## TaFeRuAl (F-43m, #216)
r²SCAN results
distance to the convex hull: 31 meV/atom
cohesion energy: 6.16 eV atom⁻¹
volumetric mass density: 11.09 g/cm^3
heat of formation with spin-orbit effects included: -0.533 eV atom⁻¹

## buetschliite-type K2Mn(SeO3)2
r²SCAN+U results
magnitude of the Mn quadrupole coupling constant: 8.12 MHz
frequency of the uppermost Mn NQR line: 2.44 MHz
EFG tensor eigenvalue Vzz for Se: -34.3 ×10²¹ V/m²
electric field gradient asymmetry η at the selenium nucleus: 0.00
EFG tensor eigenvalue Vzz for O: 13.4 ×10²¹ V/m²
electric field gradient asymmetry η at the oxygen nucleus: 0.06

## HfPd7Au4 (P-1)
r²SCAN results
cell volume per atom: 16.1 A^3/atom

## La2YGa (Cmcm, #63)
r²SCAN results
shear modulus G: 19.1 GPa
Young's modulus E: 48.0 GPa
Poisson's coefficient ν: 0.26
volumetric mass density: 5.63 g/cm^3
K: 32.1 GPa
universal elastic anisotropy index: 1.1

## Cs3Na2I5 (Immm)
r²SCAN+rVV10 results
effective mass of holes in the b direction: 1.9 m0
hole mass along the a-axis: 2.8 m0
hole mass parallel to the c-axis: 5.0 m0

## Ag2Pd2RhO6 (C2/m, #12)
r²SCAN results
cell volume per atom: 14.0 A^3/atom

## Ni3Co2Te8 (C2/m, #12)
HSE06 results
calculated E_gap: 0.00 eV

## Rb3PaPu2S6 (C2/m)
r²SCAN+rVV10 results
mean Rb Bader volume: 27.7 Å^3
mean Pa Bader volume: 20.8 Å^3
mean Pu Bader volume: 21.8 Å^3
mean S Bader volume: 32.2 Å^3

## LiBaCeO3 (Cmcm, #63)
r²SCAN+U results
average electron effective mass: 0.62 m0

## (O2)Mn2F9 (C2/c, #15)
r²SCAN+U+rVV10 results
smallest oxygen–oxygen separation d_min: 1.13 Å
dNN(Mn–F): 1.73 Å

## Sr3La2PuN6 (C2/m)
r²SCAN results
local magnetic moment on Pu: 2.45 μ_B

## Ru2Sn13 (P-1, #2)
r²SCAN results
EFG tensor eigenvalue Vzz for Ru: 2.43 ×10²¹ V/m²
electric field gradient asymmetry η at the ruthenium nucleus: 0.48
magnitude of the Ru quadrupole coupling constant: 27.0 MHz
frequency of the uppermost Ru NQR line: 7.77 MHz